First-principles data

Compound; Symmetry; Case; Theory; Net magnetic moment [μB per atom]
La2CrN2O2; P-6m2; at 3 GPa; MS2; 0.29